First-principles data

tetragonal Fe2CoNiAl4 in P4/mmm by WC (remark: doubtful: it includes the strain energy of another functional's geometry) -> mixing energy relative to FeNiAl2 and FeCoAl2 in the Fm-3m structure -17.79 meV per atom